Simulation summary

Crystal  Method  Remark  Valence-band offset (NdAlO3 minus LaAlO3) [eV]  Conduction-band offset (NdAlO3 minus LaAlO3) [eV]
NdAlO3 (10-14) (R-3c)/LaAlO3 (11-20) (R-3c) heterointerface  r²SCAN+rVV10 with HSE06 band edges  4f levels left out  0.0985  0.531